Computed values

| formula | system | theory | remark | result |
|---|---|---|---|---|
| reaction Ru(dmbd)* + O* → Ru* + CH3C(CH2)C(CH3)CH2O* on Ru(10-15) | dmbd: 2,3-dimethylbutadiene | harmonic transition-state theory on RPBE//rev-vdW-DF2 | the saddle is only one stage's, and another may be higher; DFT didn't follow the whole path | log10 of the forward rate constant in s⁻¹ (200 °C, per site at unit coverages) -12.3; log10 of the forward rate constant in s⁻¹ (300 °C, per site at unit coverages) -7.8; log10 of the forward rate constant in s⁻¹ (400 °C, per site at unit coverages) -4.7; log10 of the backward rate constant in s⁻¹ (300 °C, per site at unit coverages) 0.9 |
| loss of one H atom from adsorbed CH$_{2}$CC to the Mo(321) surface, leaving CHCC* and H* | - | harmonic transition-state theory on r²SCAN+rVV10//rev-vdW-DF2 | the same calculation in rev-vdW-DF2 missed its lab check on barriers | log10 of the forward rate constant in s⁻¹ (200 °C) 8.4; log10 of the forward rate constant in s⁻¹ (300 °C) 9.2; log10 of the forward rate constant in s⁻¹ (400 °C) 9.8; log10 of the backward rate constant in s⁻¹ (300 °C, per site at unit coverages) 2.9 |
| reaction Ir(hfac)* → Ir(CF3C(O)CC(CF3)O)* + H* on Ir(111) | hfac: hexafluoroacetylacetonate | harmonic transition-state theory on rev-vdW-DF2 | this method missed its lab check on barriers | log10 of the forward rate constant in s⁻¹ (200 °C) 1.0; log10 of the forward rate constant in s⁻¹ (300 °C) 2.9; log10 of the forward rate constant in s⁻¹ (400 °C) 4.4; log10 of the backward rate constant in s⁻¹ (300 °C, per site at unit coverages) 2.5 |